Q: What does transition-state theory on RPBE//r2SCAN+rVV10 give for the reaction N2H4(g) → NH2* + NH2* (dissociative adsorption; NH2 goes to the Ga atom and NH2 to the N atom) at two top atoms that face each other across a trough (bare Ga and bare N) on clean GaN(10-10) (1.32 nm² cell) (remark: r2SCAN+rVV10 missed its lab check on barriers)?
A: The common logarithm of the barrier-crossing frequency per free site, in s⁻¹, from the gas at 1 Torr and 700 °C is -3.1, the common logarithm of the barrier-crossing frequency per free site, in s⁻¹, from the gas at 1 Torr and 900 °C is -2.1, the common logarithm of the barrier-crossing frequency per free site, in s⁻¹, from the gas at 1 Torr and 1100 °C is -1.3, the log10 k (s⁻¹) for barrier crossing from the adsorbed state, 700 °C is 3.3, the log10 k (s⁻¹) for barrier crossing from the adsorbed state, 900 °C is 5.3 and the log10 k (s⁻¹) for barrier crossing from the adsorbed state, 1100 °C is 6.7.

Q: What does DFT (PBEsol) give for the band of the antisymmetric C-H stretch of CH3 bonded to N (the highest in wavenumber of 3 such; 3 modes per cell) at the reacting site after the step Hf-O-H* + SiH(NMe2)3 → Hf-O-SiH(NMe2)2* + HNMe2 (earlier: HfCl4 binds at O-H and loses Cl as HCl, then H2O replaces the grafted group's Cl with OH, releasing HCl (three times)) on α-cristobalite SiO2(101) with 4.9 single silanols per nm² (1.6 nm² cell) (remark: the product may have lower forms)?
A: The mean length of the bonds involved in the stretch is 1.102 Å.

Task: estimate the DD-PBE0 on HSE06 geometries result for Al on B's site next to B on N's site in h-BN (P63/mmc) (at the measured lattice, charge -1, spin 1/2, about Cs symmetry, nucleus: B with 3 B at 1.62 to 1.82 Å and 1 Al at 1.91 Å, part of the defect and with the most spin).
Answer: isotropic hyperfine parameter a for ¹¹B 161 MHz, axial part b of the boron-11 hyperfine tensor (where A∥ = a + 2b) 32.2 MHz, C_Q(¹¹B) 2.72 MHz and net spin within the atom's Voronoi cell 0.515 electrons

Q: What does rev-vdW-DF2 give for the band of the bend of OH bonded to two Hf and Mo (the lower in wavenumber of 2 such; 2 modes per cell) at the reacting site after the step N-H* + MoO2Cl2 → N-MoO2Cl* + HCl on aminated monoclinic HfO2(001) with 3.8 bridging NH2 and 3.8 bridging OH per square nanometre (1.1 nm² cell) (remark: such values missed their lab check in r2SCAN+rVV10; the product may have lower forms; less sure, as it couples to atoms that were held)?
A: The intensity-weighted band center in the harmonic approximation is 581 cm-1.

Q: What does detailed balance with unit sticking on r2SCAN+rVV10//rev-vdW-DF2 give for CH3Cl adsorbed on RuAl(110) exposing both Al and Ru atoms (remark: the same calculation in rev-vdW-DF2 missed its lab check on binding energies; the slab's lower magnetic state isn't used)?
A: The lg(k_des/s⁻¹) at T = 200 °C is 7.3, the lg(k_des/s⁻¹) at T = 300 °C is 8.6 and the lg(k_des/s⁻¹) at T = 400 °C is 9.4.

Task: estimate the HSE06 on r2SCAN+rVV10 geometries result for polar o-ZrO2 co-doped on the cation sublattice with Y (3.12%) and V (3.12%) (stress-free, one quasi-random Zr30YVO64 cell, uniform polarization reversal with the polar and spacer layers swapping roles).
Answer: calculated energy gap (at the transition state) 3.6 eV

Q: What does r2SCAN+rVV10 give for an O dangling bond (backed by three Hf) with added H near the interface of amorphous HfO2 on monolayer WS2 (1.9 Å into the amorphous HfO2 from interface 1) (remark: one site in one model; this method missed its lab check)?
A: The relaxed O-H bond length, charge 0 is 0.973 Å, the harmonic O-H stretching-mode wavenumber (q = 0) is 3638 cm-1, the anharmonically corrected O-H stretching frequency, q = 0 is 3450 cm-1, the harmonic O-D stretch wavenumber at charge state 0 is 2649 cm-1 and the anharmonic O-D stretching frequency, charge state 0 is 2549 cm-1.

Task: estimate the r2SCAN meta-GGA result for an O atom (bonded to 1 In, 1 Ga and 1 Zn; 3.43 Å from the defect) at an O vacancy (charge +2; the missing O was bonded to 1 In, 1 Ga and 1 Zn; nearest metals Zn at 1.8 Å, In at 2.3 Å, Ga at 2.5 Å, Ga at 3.5 Å and In at 4.0 Å) in amorphous InGaZnO4 with a low mass density of 5.24 g cm⁻³ (remark: such values missed their lab check; a learned potential made the glass; includes a lasting rearrangement of the glass).
Answer: ¹⁷O quadrupolar coupling constant C_Q 5.60 MHz and electric field gradient asymmetry parameter 0.44

Q: What does RPBE//r2SCAN+rVV10 give for the ligand transfer F* + CH3OH → OCH3* + HF, which hands OCH3 to a top Zn atom (originally bonded to 4 F and 1 O) on fluorinated ZnO(10-10) in the wurtzite structure, 11.9×10¹⁴ F/cm² (1.34 nm² cell) (remark: r2SCAN+rVV10 missed its lab check on barriers; a higher saddle may lie on the way; the surface is metastable, as it has a lower form)?
A: The E(TS) − E(adsorbed state) is 0.26 eV, the transition state energy with respect to the separated reactants is 0.28 eV, the barrier for the reverse step, starting from the adsorbed products is 0.05 eV and the max_(i<j) (E_j − E_i) along the reaction path, including desorption is 0.28 eV.

Q: What does optB88-vdW//rev-vdW-DF2 give for the reaction IrCp(CO)2* → IrCp(CO)* + CO* on Ir(111) precovered with 7.4 O per nm² (1.61 nm² cell) (remark: the same calculation in rev-vdW-DF2 missed its lab check on clean surfaces' barriers)?
A: The E_TS − E_IS, with the adsorbed reactant as initial state is 0.04 eV and the E_TS − E(gas-phase reactant) is -2.25 eV.

Q: What does HSE06 at r2SCAN's lattice give for the N-Sr pair (NO–SrHf) in HfZrO4 (Pc, monoclinic) (polar orthorhombic phase, Hf and Zr in alternate (001) planes, charge +1, at a 3-fold site of O, C1 symmetry)?
A: The interatomic distance d_N–O from the defect N, averaged over 2 adjacent O atoms is 1.442 Å.

Q: What does RPBE on r2SCAN geometries give for one impact of a neutral 25 eV Ar atom on initially clean buckled-dimer Si(100)-p(2×2) with 8.5 F atoms added per nm² (incident along the normal, on a line that passes 0.78 Å from F 1.4 Å above the top and 0.24 Å from Si 0.1 Å below the top, slab at 0 K, at the moment of the greatest force on the projectile) (remark: not checked against measurements; one trajectory, not a mean)?
A: The P.E. w.r.t. the resting slab and a non-interacting projectile is 7.71 eV.